DFT results

[r²SCAN] self-trapped holes (a peroxide at charge +2) in amorphous Ga-Zn oxide (Ga:Zn = 1:5), charge +2, as a peroxide ion, with O bonded to Zn at 1.96 Å, Zn at 2.04 Å, Zn at 2.16 Å, and O bonded to Zn at 2.00 Å, Zn at 2.10 Å, Zn at 2.36 Å (remark: a learned potential made the glass): O-O bond length = 1.502 Å, highest harmonic wavenumber of the defect's atoms, with the host held = 848 cm-1, mean Bader charge of that O = -0.71 e